{"formula": "α-AlF3(01-12) at its fivefold site", "case": "reaction Al(SCH3)* + 2 F* → Al vacancy + AlF2(SCH3)(g) at a top Al atom (originally bonded to 5 F), 1.92 nm² cell", "xc": "r2SCAN+rVV10", "remark": "not checked against measurements", "desorption energy of the etching product [eV]": 5.68}
{"formula": "fluorinated monoclinic HfO2(-111), with 18.3 F per nm²", "case": "reaction Hf(NH2)4* → Hf vacancy + Hf(NH2)4(g) at a top Hf atom (originally bonded to already come out onto the surface, 6.3 Å from its site, and has 6 F), in a rebuilt form of the surface, 1.31 nm² cell", "xc": "rev-vdW-DF2//r2SCAN+rVV10", "remark": "not checked against measurements; the surface has many rebuilt forms, and lower ones may exist; the surface is metastable, as it has a lower form", "desorption energy of the etching product [eV]": 3.68}